{"compound": "TiRhIrGe", "space_group": "I-4m2", "method": "r2SCAN meta-GGA", "average partial charge on titanium by Bader partitioning [e]": 1.53, "average partial charge on rhodium by Bader partitioning [e]": -0.61, "average partial charge on iridium by Bader partitioning [e]": -1.10, "average partial charge on germanium by Bader partitioning [e]": 0.18}
{"compound": "Sr2CaNpO6", "space_group": "P2_1/c", "method": "r2SCAN+U", "average partial charge on strontium by Bader partitioning [e]": 1.62, "average partial charge on calcium by Bader partitioning [e]": 1.58, "average partial charge on neptunium by Bader partitioning [e]": 2.77, "average partial charge on oxygen by Bader partitioning [e]": -1.27}
{"compound": "Ba3ZrF10", "space_group": "Cmcm", "method": "r2SCAN meta-GGA", "average partial charge on barium by Bader partitioning [e]": 1.74, "average partial charge on zirconium by Bader partitioning [e]": 2.88, "average partial charge on fluorine by Bader partitioning [e]": -0.81}
{"compound": "TmFe4Al8", "space_group": "I4/mmm", "method": "r2SCAN meta-GGA", "average partial charge on thulium by Bader partitioning [e]": 1.47, "average partial charge on iron by Bader partitioning [e]": -2.05, "average partial charge on aluminum by Bader partitioning [e]": 0.84}
{"compound": "Pd6CuTe", "space_group": "C2/m", "method": "r2SCAN meta-GGA", "average partial charge on palladium by Bader partitioning [e]": -0.11, "average partial charge on copper by Bader partitioning [e]": 0.28, "average partial charge on tellurium by Bader partitioning [e]": 0.40}
{"compound": "LiYbPd2Sn4", "space_group": "Amm2", "method": "r2SCAN meta-GGA", "average partial charge on lithium by Bader partitioning [e]": 0.89, "average partial charge on ytterbium by Bader partitioning [e]": 1.38, "average partial charge on palladium by Bader partitioning [e]": -1.00, "average partial charge on tin by Bader partitioning [e]": -0.07}
{"compound": "Cu2PtSi", "space_group": "Imm2", "method": "r2SCAN meta-GGA", "average partial charge on copper by Bader partitioning [e]": 0.21, "average partial charge on platinum by Bader partitioning [e]": -0.97, "average partial charge on silicon by Bader partitioning [e]": 0.56}
{"compound": "TlInAl2Cl8", "space_group": "R-3", "method": "r2SCAN+rVV10", "average partial charge on thallium by Bader partitioning [e]": 0.81, "average partial charge on indium by Bader partitioning [e]": 0.86, "average partial charge on aluminum by Bader partitioning [e]": 2.46, "average partial charge on chlorine by Bader partitioning [e]": -0.82}
{"compound": "CaMgNiGe2", "space_group": "I-4m2", "method": "r2SCAN meta-GGA", "average partial charge on calcium by Bader partitioning [e]": 1.39, "average partial charge on magnesium by Bader partitioning [e]": 1.57, "average partial charge on nickel by Bader partitioning [e]": -0.46, "average partial charge on germanium by Bader partitioning [e]": -1.25}
{"compound": "BaPt2Ga2", "space_group": "Fddd", "method": "r2SCAN meta-GGA", "average partial charge on barium by Bader partitioning [e]": 1.36, "average partial charge on platinum by Bader partitioning [e]": -1.11, "average partial charge on gallium by Bader partitioning [e]": 0.43}
{"compound": "RbRhUSe3", "space_group": "Cmcm", "method": "r2SCAN+rVV10", "average partial charge on rubidium by Bader partitioning [e]": 0.80, "average partial charge on rhodium by Bader partitioning [e]": -0.14, "average partial charge on uranium by Bader partitioning [e]": 1.84, "average partial charge on selenium by Bader partitioning [e]": -0.83}
{"compound": "Ca5ZnGa4", "space_group": "P4/mmm", "method": "r2SCAN meta-GGA", "average partial charge on calcium by Bader partitioning [e]": 1.30, "average partial charge on zinc by Bader partitioning [e]": -1.22, "average partial charge on gallium by Bader partitioning [e]": -1.32}